## Tl₂YAcS₄ (space group P2/m)
r²SCAN+rVV10 results
hole mass (at 3° from the normal to the ab plane): 0.25 m_e
hole mass (along b): 0.58 m_e
hole mass (at 3° from a): 0.60 m_e

## Ruddlesden-Popper Ca₄Mn₃O₁₀
r²SCAN+U results
gap slope with pressure: 21.9 meV/GPa
computed gap slope with log volume: -3.77 eV
computed least direct gap slope with log volume: -4.05 eV
log moment slope with log volume: 0.50
hydrostatic bulk modulus: 172 GPa

## Zr₂Ta (space group Cm)
r2SCAN results
volume: 21.5 Å³ per atom

## Mg₈PdIn₂ (space group I4/mmm)
r2SCAN results
volume: 21.5 Å³ per atom

## mertieite (Pd₈Sb₃), antimony-121 Mössbauer spectra
r2SCAN results
mean isomer shift against InSb: 1.95 mm/s

## TeSe₂O₆ (space group R3)
GW (G0W0 from r²SCAN) results
computed least direct gap: 2.73 eV
quasiparticle weight at valence top: 0.76
quasiparticle weight at conduction bottom: 0.79
computed band gap with spin-orbit coupling: 2.43 eV
computed least direct gap with spin-orbit coupling: 2.45 eV

## C₅H₁₁Cl₂O₃V (space group P1̄)
r²SCAN+rVV10 results
field gradient Vzz (V): 6.36 ×10²¹ V/m²
field gradient's asymmetry (V): 0.83
quadrupole coupling size (V): 8.00 MHz
highest NQR line (V): 1.59 MHz

## GdRh2Si2 (space group I4/mmm)
r2SCAN results
resistivity times mean free path along worst axis: 31.9 ×10⁻¹⁶ Ω m²